With DFT-r2SCAN, we obtain for Sc₄S₃ (Cmmm) (+2.25% shear strain between [010] and [100]) an average nearest-neighbor distance ⟨dNN⟩ of 2.552 Å, a minimum first-shell distance around Sc of 2.551 Å and a longest Sc bond length in the first coordination shell of 2.575 Å. With DFT-PBEsol, we obtain for UIr3B2 (P6/mmm) (+1.5% uniaxial strain along [0001], other dimensions held) an average nearest-neighbor distance ⟨dNN⟩ of 2.375 Å, a minimum first-shell distance around U of 3.112 Å and a longest U bond length in the first coordination shell of 3.190 Å. With DFT-r2SCAN, we obtain for PdAgGa₂ (P4/mmm) (on the lattice of PdCuGa2) an average nearest-neighbor distance ⟨dNN⟩ of 2.616 Å and a mean Ag-site bond distance (CN = 14) of 2.829 Å. With DFT-PBEsol, we obtain for Mg2SnSiN4 (I-4) (+2% uniaxial strain along [001], other dimensions held) an average nearest-neighbor distance ⟨dNN⟩ of 1.896 Å, a minimum first-shell distance around Mg of 2.090 Å and a longest Mg bond length in the first coordination shell of 2.128 Å. Calculations on Ba₂TiSnO₆ (P4/mmm) (+1.8% shear strain between [001] and [110]) with DFT-HSE06 yield an average nearest-neighbor distance ⟨dNN⟩ of 2.162 Å, a minimum first-shell distance around Sn of 2.032 Å and a longest Sn bond length in the first coordination shell of 2.076 Å. With DFT-r2SCAN, we obtain for Ti₆C (P-31m) (on the lattice of Sc6C) an average nearest-neighbor distance ⟨dNN⟩ of 2.138 Å and an avg. 1NN shell distance (Ti site) of 2.138 Å. With DFT-PBEsol, we obtain for Ca₂PtCuAl₄ (Amm2) (on the lattice of Ba2PtCuAl4) an average nearest-neighbor distance ⟨dNN⟩ of 2.755 Å and an avg. 1NN shell distance (Ca site) of 3.668 Å. Calculations on Au₂AgSb (P4/mmm) (on the lattice of Pd2AgSb) with DFT-r2SCAN yield an average nearest-neighbor distance ⟨dNN⟩ of 2.820 Å and a mean Au-site bond distance (CN = 8) of 2.820 Å.